Computed values

Crystal, Symmetry, Theory, Hole mass within layers [m_e], Hole density of states mass [m_e], Effective density of valence states at 300 K [per cm³], Distance to the next valence band of its spin [eV], Distance to the valence top of the other spin [eV]
Cr₂SeSCl₂, Pmm2, r²SCAN+rVV10, 0.41, 1.3, 3.9e+19, 0.12, 0.01